Computed values

## bare TiN(100), reaction SiMe3(OMe) → C4H11OSi* + H* (by C-H scission, on the surface's metal atoms; SiMe3(OMe) = methoxytrimethylsilane), 1.16 nm² cell
RPBE//r2SCAN+rVV10 results
remark: r2SCAN+rVV10 missed its lab check on barriers
transition-state energy relative to the adsorbed state: 1.69 eV
transition-state energy relative to the separated reactants: 2.13 eV

## dried amorphous SiO2, with strained, exposed Si and 1.4 free OH per nm², reaction BuSH → SBu* + H* (by S-H scission, opening one of the surface's Si-O bonds; BuSH = butanethiol), 1.45 nm² cell
r2SCAN+rVV10 results
remark: this method missed its lab check on barriers; one patch of a glass that a learned potential made; the slab has a lower form
transition-state energy relative to the adsorbed state: 0.49 eV
transition-state energy relative to the separated reactants: -0.72 eV

## clean GaN(10-10), reaction In (adatom) + Ga (top layer) → In (top layer) + Ga (adatom) (an adatom's exchange into the top layer), 1.32 nm² cell
r2SCAN+rVV10 results
remark: not checked against measurements
activation barrier: 2.00 eV
reverse activation energy: 1.13 eV

## otherwise clean silicon (001)-(2×1) surface, reaction BH* → B* + H* (decomposition of an adsorbed fragment; the group's H moves to a surface Si atom that is bonded to its site) bridging neighbouring atoms of two dimers in one row (Si and Si), periodic surface cell, 2.36 nm²
r2SCAN+rVV10 results
remark: this method missed its lab check on barriers; a higher saddle may lie on the way; a spin crossing wasn't calculated; a state with two lone dangling bonds may have a lower, spin-polarized form; its electronic state is in doubt; the surface rearranged as it relaxed
activation barrier: 2.03 eV
reverse activation energy: 1.58 eV

## otherwise H-covered Si(110), reaction Cl* + H* → HCl(g) (recombinative desorption) at two bonded surface atoms (Ge-Cl and Ge-H), 1.25 nm² cell
RPBE//r2SCAN+rVV10 results
remark: r2SCAN+rVV10 missed its lab check on barriers
activation barrier: 1.76 eV
backward barrier from the adsorbed products: 0.21 eV
overall reaction barrier, maximum energy rise from any state to a subsequent state, including product desorption: 1.76 eV

## amorphous MgAl2O4, reaction Mg-O + H2O → Mg-OH + H-O of one molecule with one Mg-O bond, at one 2.14 Å bond picked for a low product, with the attacked Mg bonded to 5 O, and the leaving O to 2 Al and 2 Mg at angles of 106°, 116° and 130° to the bond
r2SCAN+rVV10 results
remark: barely checked against measurements; a learned potential made the glass; other bonds change too; probably about 0.2 eV too low, to judge by coupled cluster on molecules; the search is unsure in glasses with a metal
activation barrier ΔE‡ referenced to the molecule's most stable precursor state at the bond: 0.45 eV

## GaN(0001)-(2×2):H with N adatoms, reaction H(g) + H* → H2(g) (abstraction by a radical) at a surface N adatom, periodic surface cell, 1.05 nm²
HSE06-D3(BJ)//r2SCAN+rVV10 results
remark: r2SCAN+rVV10 missed its lab check on barriers
forward reaction barrier from the adsorbed state: 0.48 eV
transition-state energy relative to the separated reactants: 0.48 eV
backward barrier from the adsorbed products: 0.12 eV
overall reaction barrier, maximum energy rise from any state to a subsequent state, including product desorption: 0.48 eV

## hydroxylated monoclinic-phase HfO₂ (1̄11), OH site density 2.3 per nm² terminal plus 2.3 per nm² bridging, reaction O-H* + O-Hf(NEtMe)3* → (O)2Hf(NEtMe)2* + HNEtMe (later ligand exchange; following O-H* + Hf(NEtMe)4 → O-Hf(NEtMe)3* + HNEtMe; the grafted Hf is bonded to two O of the surface), periodic surface cell, 1.31 nm²
r2SCAN+rVV10 results
remark: this method missed its lab check on barriers; a higher saddle may lie on the way
activation barrier: 1.16 eV
backward barrier from the adsorbed products: 0.46 eV
overall reaction barrier, maximum energy rise from any state to a subsequent state, including product desorption: 1.58 eV